According to rev-vdW-DF2, the reaction TiBr4* → TiBr3* + Br* on Si-terminated C54-TiSi2(111) precovered with 17.6 Ti per nm² (1.36 nm² cell) (remark: this method missed its lab check on clean surfaces' barriers; the program warned about an electronic state; it may split as it lands) has a transition-state energy relative to the adsorbed reactant of 0.14 eV.

According to rev-vdW-DF2, CH₃CH(CH₂)NCHCHNCH(CH₃)CH₃* -> CH₃CH(CH₃)NCHCHNC(CH₂)CH₃* + H* on δ-Ni₂Si(100) with Ni termination, in the b < a < c setting (remark: this method missed its lab check) has a transition-state energy relative to the adsorbed reactant of 0.68 eV.

According to RPBE//rev-vdW-DF2, the elementary step H₂* → 2H* on Mo(110) with an O precoverage of 8.0 × 10¹⁴ atoms/cm² (slab cell with a surface area of 1.12 nm²) (remark: getting through the layer probably has a higher barrier) has a transition-state energy relative to the adsorbed reactant of 0.12 eV, a reverse reaction barrier with respect to separately adsorbed products of 0.72 eV and an E_TS relative to the gas-phase reactant of 0.14 eV.

According to RPBE//rev-vdW-DF2, I transfer from adsorbed Al(N(CH₃)₂)I to the Al-terminated γ-TiAl(110) surface leaving adsorbed Al(N(CH₃)₂) (remark: the saddle has no imaginary mode on a rigid slab) has a transition-state energy relative to the adsorbed reactant of 0.79 eV.

At the rev-vdW-DF2 level, the reaction Zn(C2H5)2* → Zn(C2H5)* + C2H5* on Ir(111) precovered with 15.5 Zn per nm² (1.03 nm² cell) (remark: this method missed its lab check on clean surfaces' barriers) shows a transition-state energy relative to the adsorbed reactant of 0.16 eV, an E_TS relative to the gas-phase reactant of -0.30 eV and a transition-state energy relative to that on the clean surface, both referenced to the gas phase of 1.54 eV.

At the r²SCAN+rVV10//rev-vdW-DF2 level, the elementary step AlH(CH₃)Br* → AlHBr* + CH₃* on Al₃Sc(111) with mixed Al/Sc termination (remark: the same calculation in rev-vdW-DF2 missed its lab check) shows a transition-state energy relative to the adsorbed reactant of 0.84 eV and an E_TS relative to the gas-phase reactant of -1.12 eV.

At the optB88-vdW//rev-vdW-DF2 level, the loss of one hydrogen atom from CH₃* to give CH₂* + H* on Ru(0001) precovered with CH₃ at 6.9 per nm² (slab cell with a surface area of 1.02 nm²) (remark: the same calculation in rev-vdW-DF2 missed its lab check on clean surfaces' barriers) shows a transition-state energy relative to the adsorbed reactant of 0.70 eV, a reverse reaction barrier with respect to separately adsorbed products of 0.27 eV and a transition-state energy relative to that on the clean surface, both referenced to the gas phase of 0.50 eV.

According to r²SCAN+rVV10//rev-vdW-DF2, the elementary step Hf(NH₂)I* → Hf(NH)I* + H* at the Hf/N-terminated (100) surface of HfN (remark: the same calculation in rev-vdW-DF2 missed its lab check; the program warned about an electronic state; the barrier may be too low, as DFT didn't follow the whole path) has a transition-state energy relative to the adsorbed reactant of 0.80 eV.

According to RPBE//rev-vdW-DF2, the reaction SiBr2N(CH3)2* → N(CH3)2* + SiBr2* on Si-terminated TiSi(210) (axes b < c < a) has a transition-state energy relative to the adsorbed reactant of 0.78 eV.

At the r²SCAN+rVV10//rev-vdW-DF2 level, TaNI₄(ads) → TaNI₃(ads) + I(ads) on ε-TaN(101̄1) (N termination) (remark: the same calculation in rev-vdW-DF2 missed its lab check) shows a transition-state energy relative to the adsorbed reactant of 0.01 eV.

According to RPBE//rev-vdW-DF2, the reaction CH3C(O)CHC(CH2)O* → CH3C(CH)O* + CH2CO* on Cu(111) has a transition-state energy relative to the adsorbed reactant of 0.98 eV.

According to optB88-vdW//rev-vdW-DF2, the elementary step AlF₃* → AlF₂* + F* at the Al/Co-terminated (110) surface of CoAl (remark: the same calculation in rev-vdW-DF2 missed its lab check) has a transition-state energy relative to the adsorbed reactant of 0.67 eV and an E_TS relative to the gas-phase reactant of -1.25 eV.

According to RPBE//rev-vdW-DF2, decomposition of surface-bound SiCl₃CH₃ to CH₃* and SiCl₃* on Ru/Si-terminated CsCl-type RuSi (110) (remark: DFT didn't follow the whole path; an earlier saddle may be higher; further bonds break past the saddle; the reactant is unbound in this method, so this means little) has a transition-state energy relative to the adsorbed reactant of 1.25 eV.

According to r²SCAN+rVV10//rev-vdW-DF2, the reaction CCCC* → 2 C2* on Al/Ir-terminated IrAl(110) (remark: the same calculation in rev-vdW-DF2 missed its lab check) has a transition-state energy relative to the adsorbed reactant of 1.44 eV.

At the r²SCAN+rVV10//rev-vdW-DF2 level, the reaction Al(N(CH3)2)(hfac)* → Al(hfac)* + N(CH3)2* on Al-terminated θ-CuAl2(001) (hfac: hexafluoroacetylacetonate) (remark: the same calculation in rev-vdW-DF2 missed its lab check; the barrier may be far too high, as the path may not begin at the reactant's lowest pose) shows a transition-state energy relative to the adsorbed reactant of 1.28 eV.

According to rev-vdW-DF2, the reaction NiCp(NO)* → Ni(cyclo[CCHCHCHCH])(NO)* + H* on Al/Ni-terminated NiAl(110) (remark: this method missed its lab check) has a transition-state energy relative to the adsorbed reactant of 1.54 eV and an E_TS relative to the gas-phase reactant of -0.57 eV.

According to rev-vdW-DF2, the reaction SiH₂CH₃* → CH₃* + SiH₂* on Si-terminated PtSi(011) (axes b < a < c) (remark: this method missed its lab check) has a transition-state energy relative to the adsorbed reactant of 1.17 eV.

According to optB88-vdW//rev-vdW-DF2, the reaction cyclo[CCCHCHCHCH]* → CCHCHCHCHC* on Rh(111) (remark: the same calculation in rev-vdW-DF2 missed its lab check; the barrier may be too low, as DFT didn't follow the whole path) has a transition-state energy relative to the adsorbed reactant of 0.84 eV.

At the optB88-vdW//rev-vdW-DF2 level, the decomposition CH₂CNH* → CH₂CN* + H* over Si-terminated IrSi(011), indexed with b < a < c (remark: the same calculation in rev-vdW-DF2 missed its lab check) shows a transition-state energy relative to the adsorbed reactant of 1.59 eV and an E_TS relative to the gas-phase reactant of -0.78 eV.

According to RPBE//rev-vdW-DF2, splitting of chemisorbed CH₃CHCH into adsorbed CH₃CHC and a hydrogen adatom on Al-terminated Al₃Ti(110) has a transition-state energy relative to the adsorbed reactant of 0.46 eV.

According to rev-vdW-DF2, the reaction cyclo[CH2CHCHCHCHCH]* → C6H6* + H* on Si-terminated Mo5Si3(110) (remark: this method missed its lab check) has a transition-state energy relative to the adsorbed reactant of 0.85 eV.

According to RPBE//rev-vdW-DF2, the elementary step TiH(NH₂)F* → TiH(NH₂)* + F* at the N/Ti-terminated (100) surface of TiN has a transition-state energy relative to the adsorbed reactant of 1.53 eV.

According to optB88-vdW//rev-vdW-DF2, the H-elimination step SiH₂OCH(CH₂N(CH₃)₂)(CH₃)(ad) → SiHOCH(CH₂N(CH₃)₂)(CH₃)(ad) + H(ad) on Ni(111) (remark: the same calculation in rev-vdW-DF2 missed its lab check) has a transition-state energy relative to the adsorbed reactant of 0.05 eV.

According to r²SCAN+rVV10//rev-vdW-DF2, the surface reaction CH₂NH_ads → CHNH_ads + H_ads on single-crystal W(110) (remark: the same calculation in rev-vdW-DF2 missed its lab check) has a transition-state energy relative to the adsorbed reactant of 0.31 eV and an E_TS relative to the gas-phase reactant of -2.87 eV.

At the RPBE//rev-vdW-DF2 level, the reaction cyclo[C(CH2CH3)CH2CH2CHCH]* → EtCpH* + H* on Co(0001) (EtCpH: 1-ethylcyclopentadiene) shows a transition-state energy relative to the adsorbed reactant of 0.44 eV.

At the rev-vdW-DF2 level, the fragmentation of adsorbed SiCl₂CH₂CHCH₂ into CH₂CHCH₂ and SiCl₂ adspecies on Si-terminated CoSi₂(111) (remark: this method missed its lab check) shows a transition-state energy relative to the adsorbed reactant of 0.61 eV.

According to RPBE//rev-vdW-DF2, MoONCl₃(ad) → MoOCl₃(ad) + N(ad) on β-Mo₂N(001) (Mo/N-terminated) (remark: the saddle has no imaginary mode on a rigid slab; the program warned about an electronic state) has a transition-state energy relative to the adsorbed reactant of 1.48 eV.

At the RPBE//rev-vdW-DF2 level, the reaction BO* → B* + O* on Al-terminated RuAl(100) shows a transition-state energy relative to the adsorbed reactant of 1.94 eV.

At the r²SCAN+rVV10//rev-vdW-DF2 level, the decomposition of adsorbed CCCC to adsorbed CCC and adsorbed atomic carbon over the Si-terminated (011) surface of MnP-structured RhSi (lattice constants b < a < c) (remark: the same calculation in rev-vdW-DF2 missed its lab check) shows a transition-state energy relative to the adsorbed reactant of 2.25 eV.

According to rev-vdW-DF2, the reaction CH2OH* → CHOH* + H* on Si-terminated hexagonal MoSi2(10-11) (remark: this method missed its lab check; the surface itself rearranges) has a transition-state energy relative to the adsorbed reactant of 0.96 eV.

At the r²SCAN+rVV10//rev-vdW-DF2 level, the fragmentation of adsorbed CHCC into CH and C2 adspecies on Si-terminated NiSi₂(111) (remark: the same calculation in rev-vdW-DF2 missed its lab check; the surface itself rearranges; a much lower path may exist) shows a transition-state energy relative to the adsorbed reactant of 2.09 eV.

According to optB88-vdW//rev-vdW-DF2, the surface reaction Ta(CH₃CH(CH₂)CH₃)(CH₃)₃Cl(ads) → Ta(CH₃C(CH₂)CH₃)(CH₃)₃Cl(ads) + H(ads) on Al-terminated Al₃Ta(110) (remark: the same calculation in rev-vdW-DF2 missed its lab check; further bonds break past the saddle) has a transition-state energy relative to the adsorbed reactant of 1.04 eV.